Computed values

| formula | symmetry | system | functional | remark | result |
|---|---|---|---|---|---|
| WNbS2Se2 | #187 | on the lattice of WVS2Se2 | MS-PBEl | - | DOS near EF (about ±0.2 eV) 0.497 states/eV per atom |
| Au2AgZn | #123 | - | HISS | - | DOS near EF (about ±0.2 eV) 0.234 states/eV per atom; average vF 11.72 10⁵ m/s |
| ZrNbRe2 | #123 | +2.25% shear strain between [100] and [001] | PBEsol+SOC | - | DOS near EF (about ±0.2 eV) 0.605 states/eV per atom; average vF 5.134 10⁵ m/s |
| MoRh | #187 | on the lattice of RuRh | LAK | - | DOS near EF (about ±0.2 eV) 0.863 states/eV per atom; average vF 5.087 10⁵ m/s |
| beta-zirconium monosilicide | #63 | - | WC | - | DOS near EF (about ±0.2 eV) 0.289 states/eV per atom |
| CuNiSi4 | #166 | - | HSE06 | - | DOS near EF (about ±0.2 eV) 0.246 states/eV per atom; Voigt–Reuss–Hill shear modulus 20.75 GPa; E_Hill 59.23 GPa; elastic tensor component C11 182.0 GPa; elastic tensor component C12 102.8 GPa; elastic tensor component C13 124.5 GPa |
| Ba2CaNbO6 | #12 | - | HSE12s | - | DOS near EF (about ±0.2 eV) 0.762 states/eV per atom |
| TiSnTe4 | P3m1 | -0.75% biaxial strain in the (0001) plane | HSE06 | - | DOS near EF (about ±0.2 eV) 0.253 states/eV per atom |
| CoNiAgIr | Pmm2 | +1% uniaxial strain along [010], other dimensions held | PBEsol | - | DOS near EF (about ±0.2 eV) 1.377 states/eV per atom; average vF 2.100 10⁵ m/s; spin polarization near the Fermi level -40.42 %; maximum local spin moment 1.678 Bohr magnetons; E(ε) − E(0) 1.363 meV/atom; applied uniaxial stress (σ > 0 for tension) 3.464 GPa |
| MgMnNi4Au2N2 | #139 | - | LDA | not the ground state | DOS near EF (about ±0.2 eV) 0.594 states/eV per atom; spin polarization near the Fermi level -6.63 %; maximum local spin moment 3.014 Bohr magnetons |
| PtPd2Cu | #65 | - | LDA | - | DOS near EF (about ±0.2 eV) 0.937 states/eV per atom; average vF 4.015 10⁵ m/s |
| Rh2B3 | #194 | - | SCAN+rVV10 | - | DOS near EF (about ±0.2 eV) 0.379 states/eV per atom |
| Ti2Mg | Cmcm | - | r2SCAN+SOC | - | DOS near EF (about ±0.2 eV) 1.033 states/eV per atom |
| TiNbC2 | Pmm2 | on the lattice of WNbC2 | HSE06 | - | DOS near EF (about ±0.2 eV) 0.569 states/eV per atom; average vF 3.347 10⁵ m/s |
| BaLa2Zn3 | P4/mmm | - | r²SCAN | - | DOS near EF (about ±0.2 eV) 0.791 states/eV per atom; direction-averaged Drude plasma frequency 3.793 eV; ab-plane unscreened plasma frequency 3.901 eV; c-axis Drude plasma frequency 3.567 eV; ρ0λ averaged over transport directions 19.36 10⁻¹⁶ Ω m²; bulk resistivity × MFP, basal plane 17.32 10⁻¹⁶ Ω m² |
| YNbGe | #129 | - | r²SCAN | doubtful: the average over energy may be far from the value at the Fermi level itself, and can even change the other way | DOS near EF (about ±0.2 eV) 1.015 states/eV per atom |
| LaAgTe | #129 | - | r2SCAN+SOC | - | DOS near EF (about ±0.2 eV) 0.224 states/eV per atom |
| NbRh5 | #65 | +1.2% biaxial strain in the (001) plane | r²SCAN | - | DOS near EF (about ±0.2 eV) 0.787 states/eV per atom; E(ε) − E(0) 5.597 meV/atom; direction-averaged in-plane stress σip (positive for tension) 4.981 GPa |
| Pd3Bi | #59 | on the lattice of Pd3Sn | PBEsol | - | DOS near EF (about ±0.2 eV) 0.539 states/eV per atom |
| Ti2VSi2 | #127 | +0.5% uniaxial strain along [110] | LDA (VWN) | - | DOS near EF (about ±0.2 eV) 0.566 states/eV per atom |
| AlTiSiN | #186 | - | PBEsol+SOC | - | DOS near EF (about ±0.2 eV) 0.601 states/eV per atom |
| TaNi2Si3 | #115 | - | HISS | - | DOS near EF (about ±0.2 eV) 0.276 states/eV per atom |
| Hf4CuN2S | #187 | - | r²SCAN | - | DOS near EF (about ±0.2 eV) 0.352 states/eV per atom |
| Hf3ScAg4 | I4mm | - | HSE12 | - | DOS near EF (about ±0.2 eV) 0.430 states/eV per atom |